{"compound": "Sc₄Pt₂PdCu intermetallic", "space_group": "R-3m, No. 166", "system": "Ag(Pt), 1 of 8 replaced", "method": "r2SCAN", "ΔE_sub [eV]": 2.27}